Calculated properties

bare wurtzite ZnO(10-10), C atom (in C2H3O2; bonded to 3 H and C) of reacted acetic acid (split into C2H3O2 (on Zn) and H (on O)), coverage 0.75 per nm² | r2SCAN+rVV10 (remark: other products may be lower) | length of the C–H bond: 1.09 angstrom | d_C-C: 1.50 angstrom | height h above the top non-H atom of the adsorbate-free slab: 3.7 angstrom
pristine RuAl (110) facet, C atom (bonded to H and 2 C, and to Ru of the surface; one of 4 alike) of intact adsorbed phenol, at a coverage of 1.00/nm² | r2SCAN+rVV10 | length of the C–H bond: 1.08 angstrom | length of the shortest carbon–carbon bond: 1.44 angstrom | longest C-C bond distance: 1.46 angstrom | C(adsorbate)-Ru(surface) bond distance: 2.20 angstrom | height h above the top non-H atom of the adsorbate-free slab: 2.2 angstrom
NH$_2$/NH-terminated β-Si$_3$N$_4$(0001) with 6.0 NH$_2$ nm⁻² and 6.0 NH nm⁻², C atom (in C4H12N2Si; bonded to 2 H and N) of the adsorbed product of the step N-SiH(NMe2)2* + H → N-SiH(NMe2)(NMeCH2)* + H2 (earlier: SiH(NMe2)3 binds at N-H and loses NMe2 as HNMe2), at a coverage of 0.67/nm² | r2SCAN+rVV10 (remark: the product may have lower forms) | length of the C–H bond: 1.08 angstrom | length of the C–N bond: 1.38 angstrom | height h above the top non-H atom of the adsorbate-free slab: 2.8 angstrom
bare anatase TiO2(101), C atom (bonded to H, N and 2 C; one of 2 alike) of intact adsorbed SiH3(NiPr2), coverage 0.86 per nm² | r2SCAN+rVV10 | length of the C–H bond: 1.09 angstrom | length of the C–N bond: 1.48 angstrom | length of the shortest carbon–carbon bond: 1.52 angstrom | longest C-C bond distance: 1.53 angstrom | height h above the top non-H atom of the adsorbate-free slab: 3.8 angstrom
Pt(111) (clean surface), C atom (in CH3Ga; bonded to 3 H and Ga) of reacted GaMe3 (split into CH3Ga (on Pt) and 2 × CH3 (on Pt)), at a coverage of 0.94/nm² | r2SCAN+rVV10 (remark: other products may be lower) | length of the C–H bond: 1.09 angstrom | length of the C–Ga bond: 1.94 angstrom | height h above the top non-H atom of the adsorbate-free slab: 3.8 angstrom
clean bixbyite Y$_2$O$_3$(111) surface, C atom (bonded to H and 2 O, and to O of the surface) of intact adsorbed HCOOH, at a coverage of 0.52/nm² | r2SCAN+rVV10 (remark: at best metastable, as a reacted form is lower) | length of the C–H bond: 1.10 angstrom | distance from C to its nearest bonded O neighbour: 1.31 angstrom | maximum C–O bond length: 1.53 angstrom | C(adsorbate)-O(surface) bond distance: 1.42 angstrom | height h above the top non-H atom of the adsorbate-free slab: 1.0 angstrom
hydroxylated β-Ga2O3(010), with 5.8 terminal OH and 5.8 bridging OH per nm², C atom (in C4H10GaO3; bonded to 3 H and C) of the adsorbed product of the step O-GaEt2* + O3 → O-GaEt(CH2CH2-OOOH)* (earlier: GaEt3 binds at O-H and loses Et as C2H6), coverage 0.73 per nm² | r2SCAN+rVV10 (remark: the product may have lower forms) | length of the C–H bond: 1.09 angstrom | d_C-C: 1.54 angstrom | height h above the top non-H atom of the adsorbate-free slab: 1.6 angstrom
α-cristobalite SiO$_2$(101) with 4.9 Q³ silanols/nm², C atom (in a molecule with no bond to the surface; bonded to 3 H and C; one of 6 alike) of intact adsorbed Mo(NtBu)2(NMe2)2, at a coverage of 0.61/nm² | r2SCAN+rVV10 | length of the C–H bond: 1.09 angstrom | d_C-C: 1.53 angstrom | height h above the top non-H atom of the adsorbate-free slab: 4.2 angstrom
Si$_{0.5}$Ge$_{0.5}$(100)-2×1 with 1 ML of Cl (one on every dimer atom), C atom (in CH3In; bonded to 3 H and In) of reacted InMe3 (split into CH3ClIn (with Cl from the slab, on Si) and C2H6 (with no bond to the surface)), at a coverage of 0.82/nm² | r2SCAN+rVV10 (remark: one random arrangement of the alloy; other products may be lower) | length of the C–H bond: 1.09 angstrom | length of the C–In bond: 2.14 angstrom | height h above the top non-H atom of the adsorbate-free slab: 2.2 angstrom
bare (1-102) surface of α-Al$_2$O$_3$, C atom (in C2H5S; bonded to 2 H, C and S) of reacted EtSH (split into C2H5S (on Al) and H (on O)), at a coverage of 0.82/nm² | r2SCAN+rVV10 (remark: other products may be lower) | length of the C–H bond: 1.09 angstrom | d_C-C: 1.52 angstrom | length of the C–S bond: 1.83 angstrom | height h above the top non-H atom of the adsorbate-free slab: 2.9 angstrom
O(2×2)/Ru(0001) surface with hcp-site O at 1/4 ML coverage, C atom (bonded to 3 H and N; C-N 1.46 Å) of intact adsorbed Hf(NEtMe)4, at a coverage of 0.57/nm² | r2SCAN+rVV10 | length of the C–H bond: 1.10 angstrom | height h above the top non-H atom of the adsorbate-free slab: 4.7 angstrom
Ge(100)-(2×1) slab with one OH at the same end of every dimer in a row and one H at the opposite end, C atom (in C5H2F6O2; bonded to H and 2 C) of reacted hexafluoroacetylacetone (enol) (turned into C5H3F6O3 (with OH from the slab, on Ge)), at a coverage of 0.78/nm² | r2SCAN+rVV10 (remark: other products may be lower) | length of the C–H bond: 1.08 angstrom | length of the shortest carbon–carbon bond: 1.33 angstrom | longest C-C bond distance: 1.50 angstrom | height h above the top non-H atom of the adsorbate-free slab: 1.9 angstrom
cubic AlAs, H–C complex ($\mathrm{H_{i}}$–$\mathrm{C_{As}}$), trigonal C_3v center, charge q = 0 | DFT (r2SCAN) | bond length r(C–H) at the defect centre (64-site cell, one-point Brillouin-zone sampling): 1.124 angstrom | total spin magnetic moment: 0 Bohr magnetons